Within r²SCAN ΔSCF on r²SCAN+rVV10 geometries, a Br atom (bonded to Ti, and to 3 Mo of the surface; one of 2 alike) of intact adsorbed TiBr4 on pristine molybdenum (110) substrate (coverage 0.89 × 10¹⁴ cm⁻²) (remark: not checked against measurements; partly dissociated, with a bond stretched by over 18%; at best metastable, as a reacted form is lower) is found to have a Br 3d5/2 BE shift (after adding the work function of the surface without adsorbates, reference: Br attached to Ti in TiBr<sub>4</sub> vapor) of -1.50 eV, a Br 3d5/2 BE shift, initial-state part (adsorbate-free surface WF added, reference: Br bonded to Ti in gas-phase TiBr<sub>4</sub>) of 0.95 eV and a Br 3d5/2 BE shift due to final-state effects, referenced to Br bound to Ti in TiBr<sub>4</sub> vapor (WF of the adsorbate-free surface added to the BE) of -2.45 eV.
A Br atom (in a molecule with no bond to the surface; bonded to 3 F) of intact adsorbed BrF3 on α-cristobalite SiO<sub>2</sub>(101) surface with 4.9 single silanol groups per nm² (coverage 0.61 × 10¹⁴ cm⁻²) was studied in r²SCAN ΔSCF on r²SCAN+rVV10 geometries (remark: not checked against measurements; less sure, as electrons probably drifted into a level that the hole pulls down), where its Br 3d5/2 binding energy shift relative to Br bonded to 3 F in gas-phase BrF<sub>3</sub> equals -1.45 eV and its screening contribution to the Br 3d5/2 binding energy shift with respect to Br bound to 3 F atoms in gaseous BrF<sub>3</sub> equals -1.35 eV.
Within PBEsol ΔSCF on r²SCAN+rVV10 geometries, a Br atom (no bond to the surface; accepting 5 H bonds from N) of reacted HBr (split into Br (with no bond to the surface) and H (on N)) on (10-10)-oriented GaN whose outermost Ga atoms each carry one NH<sub>2</sub> and whose outermost N atoms each carry one H (coverage 1.01 × 10¹⁴ cm⁻²) (remark: not checked against measurements; other products may be lower) is found to have a Br 3d5/2 binding energy shift relative to Br bonded to H in gas-phase HBr of -5.41 eV.